Simulation summary

With transition-state theory on r²SCAN+rVV10, we obtain for butanethiol adsorbed on clean (111) surface of rhodium (surface cell area 0.99 nm²) (remark: r2SCAN+rVV10's magnetism here may be an artefact) a kB T² d ln k_des/dT for molecular desorption at 250 °C of 1.89 eV, a log10(A_des / s⁻¹) for molecular desorption at 250 °C of 18.0, a log10 of the rate coefficient for molecular desorption in s⁻¹ at 150 °C of -4.5, a log10 of the rate coefficient for molecular desorption in s⁻¹ at 250 °C of -0.1, a log10 of the rate coefficient for molecular desorption in s⁻¹ at 350 °C of 2.8 and a log10 of the rate coefficient for molecular desorption in s⁻¹ at 450 °C of 4.8. Calculations on a ferroelectric Pca2_1 HfO₂(001) film sandwiched between Rh(111) electrodes under short-circuit conditions (thickness 8 cation planes, fcc-Rh strained in plane to the ferroelectric, atomically sharp interfaces, monodomain, polarization with respect to the cubic fluorite phase) with r²SCAN+rVV10 (remark: not checked against measurements) yield a lower principal value of the electrode's lattice-mismatch strain when fitted to the film (positive if stretched) of -5.8 % and a max. principal electrode strain for lattice matching to the film (tensile > 0) of 2.8 %.